DFT results

Calculations on Si3C2S2 (space group P-4m2) with r2SCAN+D4 yield a ρ of 2.83 g/cc and an energy above the convex hull of competing phases of 83 meV/atom.

Calculations on Be3Sn2P4Se (space group I-4m2) with r²SCAN yield a shear modulus μ of 54 GPa and a Young modulus of 131 GPa.

With r²SCAN, we obtain for cotunnite-type ZrO2 (space group Pnma) a ρ of 6.74 g/cc, an energy above the convex hull of competing phases of 89 meV/atom and a cohesive energy (E_coh) of 7.44 eV/atom. Experimentally, ZrO2 (phase not stated) has a density of 5.8 g/cm³ (engineering ceramic) and a cohesive energy of 7.7 eV per atom (heat of atomization, solid oxide).

Calculations on Ti4Rh3 (space group R-3) with G0W0@r2SCAN yield a G0W0 electron lifetime at 2 eV of 2.4 fs, a single-shot GW inelastic MFP of excited electrons at 2 eV of 0.6 nm, a single-shot GW inelastic MFP of excited electrons at 5 eV of 0.6 nm, a G0W0 hole lifetime at 2 eV of 6.4 fs and a hot-hole inelastic mean free path λh at 2 eV from one-shot GW of 2.1 nm.

Calculations on a Zr4Au2B(211) slab (space group Fd-3m) with PBEsol yield a surface energy γ of 1.94 J m-2.

Calculations on YB2C2 (space group I4/mcm) with r²SCAN yield a ρ(300 K) for 8 nm × 8 nm wire (r2SCAN, SOC-corrected where applicable) of 34.3 μΩ·cm, a r2SCAN Drude scattering time τ of electrons at 300 K, including any SOC correction of 10.1 fs, an electrical resistivity due to phonon scattering at 77 K in the Ziman approximation, using r2SCAN with any correction for spin-orbit interaction of 1.22 μΩ·cm, a plasma frequency (r2SCAN, with any SOC correction) of 5.21 eV, a (1/ρ)(dρ/dT) of the phonon-limited resistivity at 300 K in r2SCAN with any SOC correction of 0.478 % per K and a ρ_max/ρ_min over directions (r2SCAN, SOC-corrected where applicable) of 1.20.

Calculations on TiO(SeO3) (space group C2/c) with r2SCAN, of the electrons alone, at long wavelengths yield a n_max − n_min of 0.146 and a refraction index of 2.206.

Calculations on Na14Cu7Ti5Sn2O28 (space group P2/m) with r2SCAN+U (remark: the magnetic order is undecided) yield a magnetic moment per atom of 0.12 μ_B/atom.